Calculated properties

Crystal  Space group  Case  Method  Remark  ⁹¹Zr quadrupole coupling constant C_Q [MHz]  ∫(ρ↑ − ρ↓) dV over the atom's Voronoi cell [electrons]
HfZrO4  Pc  nearest-neighbor Si_{Hf}–La_{Hf} pair, polar orthorhombic phase, Hf and Zr in alternate (001) planes, charge 0, spin 1/2, about C1 symmetry, nucleus: Zr with 7 O at 2.05 to 2.26 Å, 2.26 Å from the atom with the most spin  DD-PBE0 on HSE06 geometries  a lower, rearranged state exists  -42.0  -0.011